DFT results

crystal & space group & case & method & remark & average electron effective mass [m_e] & measured \\
\hline
Mg$_2$Cd$_2$SSe$_3$ & P3m1, No. 156 & - & GLLB-SC & - & 0.20 & - \\
C$_{12}$H$_{12}$N$_2$Te$_2$ & P$\bar{1}$, No. 2 & at p = 1 GPa & r2SCAN & - & 1.04 & - \\
SiSe$_2$ & Ibam, No. 72 & - & rev-vdW-DF2 & doubtful: it relaxed to a cell whose proportions differ from the given one's by over 8% & 0.58 & - \\
hafnium ruthenium palladium arsenide (Hf$_2$RuPdAs$_2$) & I$\bar{4}$2d, No. 122 & - & r2SCAN & - & 0.18 & - \\
rhombohedral S & R$\bar{3}$, No. 148 & under biaxial strain of +2.25% in the (0001) plane, other dimensions fixed & r2SCAN & - & 1.39 & - \\
Rb$_2$SrCaAsP & Pm, No. 6 & uniaxial strain ∥ [100]: +3% & PBEsol & - & 0.23 & - \\
Bi$_2$Si$_3$S$_9$ & P6$_3$/m, No. 176 & - & r²SCAN+D3(BJ) & - & 0.91 & - \\
C$_{12}$H$_{14}$Cl$_4$N$_4$O$_2$Pt & P$\bar{1}$, No. 2 & - & GLLB-SC & - & 4.04 & - \\
strontium silver telluride (SrAg$_2$Te$_2$) & P$\bar{3}$m1, No. 164 & - & r2SCAN & - & 0.14 & - \\
cobalt indium titanium oxide (CoIn$_2$TiO$_6$) & R3, No. 146 & - & r2SCAN & doubtful: the result may have an error that comes from the set-up or the analysis & 0.46 & - \\
strontium tin telluride (SrSn$_2$Te$_3$) & Immm, No. 71 & - & PBEsol & - & 0.12 & - \\
C$_{17}$H$_{15}$NO$_4$ & P1, No. 1 & - & r²SCAN+D3(BJ)-ATM & - & 4.51 & - \\
cinnabar-type HgSe & - & using the HgS cell parameters & TASK & - & 0.36 & unstrained HgSe (zinc blende, F-43m): electron mass = 0.03 m_e \\
AuPbSeF & P4/nmm, No. 129 & - & LDA & - & 0.30 & - \\
hafnium zirconium lead oxide (Hf$_2$ZrPbO$_8$) & P$\bar{4}$2m, No. 111 & - & TPSS & - & 0.84 & - \\
strontium lanthanum fluoride (SrLaF$_5$) & P4/mmm, No. 123 & - & LDA & - & 0.72 & - \\
Ba$_2$ScBiHf$_2$O$_9$ & Cmmm, No. 65 & - & optB88-vdW & - & 0.66 & - \\
beryllium manganese sulfide (BeMnS$_2$) & I$\bar{4}$2d, No. 122 & - & HSE06 & - & 0.79 & - \\
C$_{12}$H$_{16}$NiO$_2$Se$_8$ & P$\bar{1}$, No. 2 & - & TM & - & 1.75 & - \\
YSeO$_3$F & P$\bar{1}$, No. 2 & - & AM05 & - & 1.91 & - \\
zinc hafnium selenide (ZnHfSe$_3$) & R$\bar{3}$, No. 148 & at p = 6 GPa & r2SCAN & - & 0.54 & - \\
strontium platinum hydride (SrPtH$_4$) & Immm, No. 71 & under +3.38% shear between [001] and [100] & HISS & - & 0.30 & - \\
CS14 & R-3m & - & r²SCAN+D3(BJ) & - & 0.58 & - \\
InGaMgO4 & R3m & -0.8% biaxial strain in the (0001) plane & optB88-vdW & - & 0.23 & - \\
ZrO2 & Pca21 & - & r2SCAN & doubtful & 2.03 & - \\
Mg$_2$SeS & P$\bar{4}$m2, No. 115 & uniaxial strain ∥ [100]: -2% & PBEsol+D3(BJ) & - & 0.24 & - \\
BaHOBr & P6$_3$mc, No. 186 & - & r2SCAN & - & 0.38 & - \\
CO$_2$ & P4$_2$/mnm, No. 136 & - & MVS & - & 0.71 & - \\
Mg$_2$ZnCdSeTe$_3$ & Pm, No. 6 & - & PBEsol & - & 0.13 & - \\
gold aluminum tin selenide (AuAlSnSe$_4$) & I$\bar{4}$, No. 82 & - & mBJ & - & 0.25 & - \\
C$_{16}$H$_{10}$HgN$_4$O$_2$ & P$\bar{1}$, No. 2 & at p = 2 GPa & HSE06+D3(BJ) & - & 0.71 & - \\
Mg2SnSiAs4 & I-4 & +2% biaxial strain in the (100) plane & PBEsol & - & 0.08 & - \\